PBEsol+D3(BJ) gives zinc-blende CdS a n_e − n_o of 0.000. Measurements on CdS (P63mc) find a size of the birefringence of 0.017 (single crystal, at 1400 nm).
DFT (PBE) gives CsNaI2 [P-3m1] (remark: doubtful) a n_e − n_o of 0.037.
DFT (r2SCAN) predicts that Th2N2Se [I4/mmm, No. 139] (remark: doubtful: two programs disagree under PBEsol) has a n_e − n_o of -0.196.
DFT (PBE) gives TiSrO3 [R3m, No. 160] (remark: doubtful) a n_e − n_o of -0.062. Experimentally, TiSrO3 (phase not stated) has a size of the birefringence of 0.0024 (single crystal, fully 18O-substituted, approximate low-temperature maximum, under 1.40 kV/cm along [110], rotating analyzer).